{"formula": "zinc monoxide", "case": "N replacing O (NO), charge 0, spin 1/2, about Cs symmetry, nucleus: O with 4 Zn at 1.97 to 1.99 Å, 3.21 Å from the atom with the most spin, mean of 4 alike", "xc": "r²SCAN on HSE06 geometries", "remark": "its structure isn't quite that of the measured centre; in a test radical the isotropic part was over 25% off the all-electron value", "¹⁷O isotropic hyperfine coupling constant [MHz]": -3.52, "¹⁷O anisotropic hfi parameter (A∥ − a)/2 [MHz]": -3.43}
{"formula": "amorphous HfO₂ bearing 6.7 OH groups per square nanometer", "case": "Cl atom (in Cl4MoO; bonded to Mo; one of 3 alike) of reacted MoOCl4 (split into Cl3MoO (on O) and Cl (on Hf)), 0.84 nm⁻² coverage", "xc": "r²SCAN on r²SCAN+rVV10 geometries", "remark": "one small patch, and a learned potential made the glass; other products may be lower", "Cl Bader charge (ground state) [e]": -0.45, "initial-state ΔBE(Cl 2p3/2) range across like atoms (max − min) [eV]": 0.29}
{"formula": "isolated neutral He–Na atom pair", "case": "lowest-lying state found, unrestricted orbitals", "xc": "scalar-relativistic r²SCAN", "excess of α over β electrons at an interatomic distance of 0.05 Å": 1, "excess of α over β electrons at an interatomic distance of 0.07 Å": 1, "excess of α over β electrons at an interatomic distance of 0.1 Å": 1, "excess of α over β electrons at an interatomic distance of 0.125 Å": 1, "excess of α over β electrons at an interatomic distance of 0.15 Å": 1, "excess of α over β electrons at an interatomic distance of 0.2 Å": 1}
{"formula": "reaction 7/2 [AlH(CH3)2]2(g) + 1/3 [CuCl]3(g) → CuAl2(s) + 4 Al(CH3)3(g) + Al(CH3)2Cl(g) + 7/2 H2(g)", "xc": "ωB97M-V with measured sublimation enthalpies and rev-vdW-DF2's formation energy of the solid", "remark": "this method missed its lab check", "reaction enthalpy ΔH at T = 298 K [eV]": 0.43}
{"formula": "gaseous Se(NMe2)(OH)", "case": "name: (dimethylamido)(hydroxo)selenium", "xc": "binary-encounter-Bethe (BEB) theory on Hartree-Fock orbitals with an ωB97M-V threshold", "remark": "not checked against measurements", "rate coefficient for ionization by electron impact (Maxwell–Boltzmann distribution, k_BT_e = 2 eV) [m³/s]": 4.6e-16, "rate coefficient for ionization by electron impact (Maxwell–Boltzmann distribution, k_BT_e = 3 eV) [m³/s]": 3.1e-15, "rate coefficient for ionization by electron impact (Maxwell–Boltzmann distribution, k_BT_e = 5 eV) [m³/s]": 1.8e-14, "rate coefficient for ionization by electron impact (Maxwell–Boltzmann distribution, k_BT_e = 10 eV) [m³/s]": 9e-14}
{"formula": "hcp Ru(0001) with an ordered adlayer of one O atom per primitive surface cell", "case": "primitive surface mesh", "xc": "r²SCAN + Boltzmann transport", "remark": "this method missed its lab check; the layer's order was imposed; the layer has no moiré or disorder to scatter from", "diffuse scattering fraction 1 - p (0 for specular scattering)": 0.031, "excess resistivity × film thickness per surface, thick-film limit [μΩ cm nm]": 0.22}
{"formula": "rhombohedral aluminium trifluoride", "case": "C replacing F (CF)", "xc": "r²SCAN with HSE06 band edges", "remark": "a charge may not be stable; an unsure finite-size correction; the host's gap may be too narrow", "(3-/2-) charge transition level above the VBM [eV]": 10.34, "(3-/2-) charge transition level below the CBM [eV]": 0.17}
{"formula": "RuAl", "sg": "Pm-3m", "case": "Au migration by the vacancy mechanism, on Ru's site, paired with a vacancy of Ru", "xc": "optB86b-vdW on r²SCAN geometries", "remark": "not checked against measurements", "binding energy of the solute–vacancy pair (positive values mean binding) [eV]": 0.18}
{"formula": "gas-phase reaction GeCl4(CO) → GeCl4 + CO", "xc": "ωB97M(2)//PBE0-D3(BJ)", "remark": "not checked against measurements; a ligand is only loosely held", "bond dissociation enthalpy, ΔH_298 [kJ mol⁻¹]": 1.6}
{"formula": "alpha-quartz silicon(IV) oxide", "case": "Mg-P pair (MgSi–PSi), charge 0, spin 1/2, about C1 symmetry, nucleus: P with 4 O at 1.48 to 1.55 Å, part of the defect, 4.16 Å from the atom with the most spin", "xc": "DD-PBE0 on HSE06 geometries", "remark": "HSE06, which gave the structure, may spread the hole too far", "site spin magnetisation (Voronoi-cell integration) [electrons]": 0.000}
{"formula": "ruthenium monosilicide", "sg": "Pm-3m, #221", "case": "1/2[1-11](110) slip", "xc": "LDA on r²SCAN geometries", "remark": "not checked against measurements; the energy rises all the way to the end", "unstable stacking energy, atoms relaxed only perpendicular to the fault plane [mJ/m²]": 1568}
{"formula": "gas-phase dissociative electron attachment e⁻ + GaMe2(SiCl3) → GaMe(SiCl3)⁻ + CH3", "xc": "ωB97M-V//ωB97X-D3(BJ)", "remark": "not checked against measurements", "0 K thermochemical threshold energy [eV]": 0.82}